Formula & Symmetry & Functional & U 6d electron count per atom (filled states) & U 5f electron count per atom (filled states) & Mean energy of the filled uranium 5f states measured from the valence band edge [eV] & Ge 4s electron count per atom (filled states) & Mean energy of the filled germanium 4s states measured from the valence band edge [eV] & Ge 4p electron count per atom (filled states) \\
\hline
UGeTe4 & Cmc21 & r2SCAN+rVV10 & 2.7 & 2.9 & -0.59 & 1.6 & -7.89 & 2.3 \\